Calculated properties

DFT (r2SCAN) run on K2CuMn2(SH)S3 in Aem2 finished: mass density = 3.06 g/cm³, energy relative to competing phases = 40 meV/atom, atomization energy per atom = 3.60 eV atom⁻¹
r2SCAN+rVV10 run on BiMoSbSe5 in P3 finished: ΔH_f = -0.46 eV atom⁻¹
DFT (r2SCAN) run on TlTcO3 in Pm-3m finished: V/N = 12.3 Å³/atom
DFT (r2SCAN) run on Ni3Mo5N8 in P6_3/mmc finished: V/N = 9.7 Å³/atom